Computed values

| Crystal | Symmetry | System | Functional | Remark | EA [eV] | measured |
|---|---|---|---|---|---|---|
| ScNbO4 | C2/m | (110) surface, 7.4 Å film | MS-B86bl | - | 2.8 | - |
| (100) ordered Sn0.5Si2Ge1.5C surface | Imm2 | film thickness 3.5 Å | PBEsol | - | 4.1 | - |
| (110) ordered Sn0.25Si0.25Ge0.5 surface | Imm2 | 7.8 Å film with H-terminated surfaces | HSE06 | - | 3.0 | - |
| Cd2OSe | Cmc21 | (100) surface, 3.7 Å film | LDA | - | 4.2 | - |
| manganese dibromide (MnBr2) | P63mc | nanosheet, 1 monolayer | HSE06 | - | 3.3 | - |
| (010) Cs2PdTe2 surface | Immm | film thickness 12.3 Å | PBEsol | - | 3.6 | - |
| (110) Rb2Cu2HfTe4 surface | C2/m | film thickness 11.9 Å | r2SCAN+SOC | - | 3.5 | - |
| (11-20) ordered In0.5Ga0.5As0.25Sb0.75 surface | P3m1 | film thickness 4.4 Å | HSE06 | - | 3.5 | - |
| SiSn | Pmna | (100) surface, 8.3 Å film, hydrogen-capped | LDA | - | 3.8 | - |
| SnPt2O6 | - | neutral vacancy on the oxygen sublattice (next to 1 Pt and 2 Sn) in a sheet, 27-atom simulation cell | GAM | doubtful | 5.4 | - |
| (010) CsRbHOCl surface | Cm | film thickness 10.8 Å | N12 | - | 2.0 | - |
| cadmium(II) sulfide (CdS) | Pmmn | (010) surface plane, film thickness 6.4 Å | PBEsol | - | 4.2 | CdS (P63mc): electron affinity = 4.5 eV (n-type) |
| Ga2SeS | R3m | sheet, 2 layers | rev-vdW-DF2 | doubtful | 4.5 | - |
| (11-20) Na4AgI5 surface | R-3m | film thickness 6.7 Å | HSE06 | - | 2.4 | - |
| LuScS2Br2 | - | neutral lutetium-on-scandium antisite in a sheet, 36-atom simulation cell | r2SCAN+D3(BJ) | doubtful | 4.3 | - |
| rhodium tribromide (RhBr3) | - | substitutional sulfur impurity at the bromine site in a sheet, 1/24 substitution | HISS | doubtful | 5.1 | - |
| (11-20) InMnVF6 surface | P312 | film thickness 11.0 Å | r2SCAN+rVV10 | - | 4.2 | - |
| (100) CdSn2Te3 surface | I4/mmm | film thickness 4.4 Å | WC | - | 4.0 | - |
| SrSbO2Cl | Cmcm | (100) surface, 5.6 Å film | HSE12 | - | 3.6 | - |
| BeZn4S3Te2 | R3m | (11-20) surface, 3.9 Å film | EV93 | - | 2.5 | - |
| ordered Hf0.5Zr0.5S2 | C2/c | nanosheet, 1 monolayer | rVV10 | - | 5.3 | - |
| (010) ordered Sc0.4In0.2Ga0.4N surface | C2/m | film thickness 9.0 Å | HSE06 | - | 2.2 | - |
| Cu2SnS3 | Fdd2 | (010) surface, 5.7 Å film | HSE06 | - | 4.8 | - |
| Cu2HgSiSSe3 | Cm | (010) surface, 4.0 Å film | HISS | - | 4.0 | - |
| ordered Cd0.6Zn0.4S | - | (100)-oriented film, slab thickness ca. 8 Å, Miller indices {110} in the underlying cubic lattice, Se substitution at the outermost S positions | r2SCAN | - | 3.8 | - |
| yttrium fluoroselenide (YSeF) | P63/mmc | (11-20) surface plane, film thickness 5.9 Å | PBEsol | - | 3.5 | - |
| (110) wurtzite-stannite Ag2ZnSiS4 surface | - | film thickness 10.0 Å | r2SCAN | - | 3.4 | - |
| (001) SrGeN2 surface | P21/c | film thickness 10.5 Å | SCAN+rVV10 | - | 1.6 | - |
| (100) Cs2SnCl4Br2 surface | I4/mmm | film thickness 15.0 Å | PBEsol | - | 4.8 | - |
| (100) CdHg2Se2Te surface | Cmc21 | film thickness 6.6 Å | r2SCAN | - | 4.0 | - |
| Bi4Sb2SeTe8 | Cm | nanosheet, 2-layer stack | sX-LDA | doubtful | 4.8 | - |
| (001) ErCrO4 surface | I41/a | film thickness 5.6 Å | HSE06 | doubtful | 4.6 | - |